According to DFT-PBEsol, trigonal ScInGaN$_{3}$ [P3m1] (+1.5% [0001] uniaxial strain, lateral dimensions fixed) has an E$_{strain}$ of 2.965 meV/atom and a uniaxial stress (tension positive) of 5.834 GPa.
According to DFT-r2SCAN, tetragonal Sr$_{2}$Ca$_{2}$SbBiO [I4mm] (+2% [001] uniaxial strain, lateral dimensions fixed) has an E$_{strain}$ of 2.674 meV/atom and a uniaxial stress (tension positive) of 1.450 GPa.
According to DFT-PBEsol, wurtzite boron monophosphide [P6$_{3}$mc] (+3% [11$\bar{2}$0] uniaxial strain, lateral dimensions fixed) has an E$_{strain}$ of 12.48 meV/atom and a uniaxial stress (tension positive) of 11.37 GPa.
According to DFT-r2SCAN, wurtzite SiGe (+1.2% (0001) biaxial strain) has an E$_{strain}$ of 3.877 meV/atom and a mean in-plane normal stress in the tension-positive convention of 2.513 GPa.
According to PET-OMAD-S (machine-learned potential), Ba2Rh2Si3Ge3 [C2] (-0.75% uniaxial strain along [001]) has an E$_{strain}$ of 0.372 meV/atom and a uniaxial stress (tension positive) of -0.818 GPa.
At the r2SCAN+D3(BJ) level, Zr2SnS2Se4 [P3m1] (-2.4% uniaxial strain along [11-20]) shows an E$_{strain}$ of 5.429 meV/atom and a uniaxial stress (tension positive) of -2.993 GPa.
According to non-SCC DFTB (tight binding), low cristobalite (silicon(IV) oxide) (-1% (100) biaxial strain) has an E$_{strain}$ of 0.395 meV/atom and a mean in-plane normal stress in the tension-positive convention of -0.470 GPa.
At the DFT-PBEsol level, trigonal Zn$_{3}$S$_{2}$Se [P3m1] (+1.5% (0001) biaxial strain) shows an E$_{strain}$ of 3.806 meV/atom and a mean in-plane normal stress in the tension-positive convention of 2.130 GPa.
At the PET-OMat-S (machine-learned potential) level, rhombohedral potassium hexafluoroarsenate(V) [R$\bar{3}$] (uniaxial [0001] strain of -1.5%) shows an E$_{strain}$ of 0.326 meV/atom and a uniaxial stress (tension positive) of -0.470 GPa.
At the DFT-PBEsol level, monoclinic Au$_{2}$AsPO$_{8}$ [C2] (uniaxial [010] strain of +1.2%) shows an E$_{strain}$ of 0.044 meV/atom and a uniaxial stress (tension positive) of 0.084 GPa.
According to DFT-r2SCAN, InBiO4 [P2/c] (+1.5% biaxial strain in the (001) plane) has an E$_{strain}$ of 4.183 meV/atom and a mean in-plane normal stress in the tension-positive convention of 3.338 GPa.
At the DFT-r2SCAN level, chalcopyrite zinc germanium dinitride (-0.5% (001) biaxial strain) shows an E$_{strain}$ of 0.477 meV/atom and a mean in-plane normal stress in the tension-positive convention of -1.226 GPa.
At the DFT-PBEsol level, rhombohedral Li$_{4}$NCl [R$\bar{3}$m] (+1% biaxial strain in (0001), no Poisson relaxation) shows an E$_{strain}$ of 0.889 meV/atom and a mean in-plane normal stress in the tension-positive convention of 1.161 GPa.
At the DFT-PBEsol level, rhombohedral Ga$_{3}$AlN$_{4}$ [R3m] (+1.6% [11$\bar{2}$0] uniaxial strain, lateral dimensions fixed) shows an E$_{strain}$ of 3.217 meV/atom and a uniaxial stress (tension positive) of 5.705 GPa.
At the DFT-PBEsol level, trigonal GaAl$_{3}$As$_{3}$Sb [P3m1] (+2.4% biaxial strain in (0001), no Poisson relaxation) shows an E$_{strain}$ of 13.18 meV/atom and a mean in-plane normal stress in the tension-positive convention of 3.418 GPa.
At the MACE-MPA-0+D3(BJ) (machine-learned potential) level, monoclinic diarsenic triselenide [C2/m] (-1.5% [010] uniaxial strain, lateral dimensions fixed) shows an E$_{strain}$ of 1.448 meV/atom and a uniaxial stress (tension positive) of -1.306 GPa.
According to SevenNet-0 (machine-learned potential), tetragonal MnGaSi [I4/mmm] (+1% (001) biaxial strain) has an E$_{strain}$ of 1.417 meV/atom and a mean in-plane normal stress in the tension-positive convention of 1.666 GPa.
At the mBEEF level, tetragonal CdZnSnSe$_{4}$ [I$\bar{4}$] (+2% biaxial strain in (001), no Poisson relaxation) shows an E$_{strain}$ of 5.104 meV/atom and a mean in-plane normal stress in the tension-positive convention of 1.463 GPa.
According to optPBE-vdW, CsCuSe [Cmcm] (-2.4% uniaxial strain along [100]) has an E$_{strain}$ of 1.081 meV/atom and a uniaxial stress (tension positive) of -0.366 GPa.
According to PBEsol+D3, cubic Ba$_{2}$AuP [Fm$\bar{3}$m] (+1.5% biaxial strain in (111), no Poisson relaxation) has an E$_{strain}$ of 4.083 meV/atom and a mean in-plane normal stress in the tension-positive convention of 1.470 GPa.
According to SevenNet-l3i5 (machine-learned potential), tetragonal InGa$_{2}$AlSb$_{4}$ [P$\bar{4}$2m] (-1% (001) biaxial strain) has an E$_{strain}$ of 0.989 meV/atom and a mean in-plane normal stress in the tension-positive convention of -0.499 GPa.
At the DFT-r2SCAN level, hexagonal MnAl$_{5}$ [P$\bar{6}$2m] (+1% (0001) biaxial strain) shows an E$_{strain}$ of 2.583 meV/atom and a mean in-plane normal stress in the tension-positive convention of 2.845 GPa.
According to DFT-PBEsol, cubic BAs [F-43m] (+2% uniaxial strain along [001], other dimensions held) has an E$_{strain}$ of 4.552 meV/atom and a uniaxial stress (tension positive) of 5.408 GPa.
According to MACE-MPA-0 (machine-learned potential), wurtz-kesterite Ag$_{2}$ZnSiS$_{4}$ (-1.5% (010) biaxial strain) has an E$_{strain}$ of 2.547 meV/atom and a mean in-plane normal stress in the tension-positive convention of -1.248 GPa.